Computed values

OH adsorbed on bare Re(0001), coverage 0.95 per nm², intact | vdW-DF2 | shortest adsorbate–surface O–Re distance 2.23 Å